Simulation summary

## Cu2HgSnSe2Te2 (P1), P1 order with 67% unlike pairs
DFT-r2SCAN results
atomic volume: 27.4 A^3/atom

## Rh6PdPt (Cmmm, No. 65)
DFT-HSE06 results
atomic volume: 13.8 A^3/atom